Simulation summary

| Crystal | Space group | Case | Method | Remark | Result |
|---|---|---|---|---|---|
| triclinic BaAg₂SiS₃Se | P1 | - | MACE-MPA-0 (machine-learned potential) | - | volume 24 Å³/atom |
| tetragonal In₄GaP₅ | I4̄ | - | SevenNet-l3i5+D3(BJ) (machine-learned potential) | - | K0 62 GPa |
| tetragonal Co₅Cu₂Ag₇ | P4/mmm | - | PBEsol | - | E_f 0.4 eV per atom |
| monoclinic Bi₃AsS₃ | P2₁/m | - | PBEsol | - | K0 46 GPa |
| C14H22CuN4 | P-1 | - | r2SCAN+D3(BJ) | - | magnetization M 0.0 μB per atom |
| orthorhombic ZnGaSnAs₃ | Imm2 | - | PBEsol | - | E_f -0.2 eV per atom |
| cubic As₄GeS₈ | F4̄3m | - | PBEsol | - | E_f -0.2 eV per atom |
| monoclinic W₂ReSSe₅ | Cm | -3% equibiaxial strain in (001) | rev-vdW-DF2 | - | computed electronic band gap 0.0 eV |
| monoclinic C₂H₆Zn | P2₁/c | under an applied pressure of 3 GPa | r2SCAN+D3(BJ) | - | computed electronic band gap 4.4 eV |
| tetragonal Mn₃FeAl₄ | P4/mmm | -1.5% [001] uniaxial strain | MGGAC | - | density of states N(E) averaged over approximately EF ± 0.2 eV 0.617 states/eV per atom; spin polarization near the Fermi level -41.32 %; maximum local spin moment 3.200 μB |
| rhombohedral Ag₃Au₃Sn₂ | R3m | with the lattice vectors of Ag₃Cu₃Sn₂ | PBEsol | - | density of states N(E) averaged over approximately EF ± 0.2 eV 0.246 states/eV per atom |
| monoclinic CsCdInP₂ | C2/m | - | r2SCAN | - | volume 31 Å³/atom |
| monoclinic BaHfAsPO₈ | Cm | +0.8% equibiaxial strain in (100) | PBEsol | - | computed electronic band gap 4.3 eV |
| rhombohedral LiIBr₂ | R3̄m | - | r2SCAN | - | harmonic mean of the directional hole effective masses 1.061 m_e |
| Pb2MgSn2Te5 | R-3m | - | TPSS | doubtful: it includes the strain energy of another functional's geometry | E_f -0.5 eV per atom |
| Ag2ZnGeS2Se2 | Fmm2 | - | MACE-MPA-0+D3(BJ) (machine-learned potential) | - | volume 23 Å³/atom |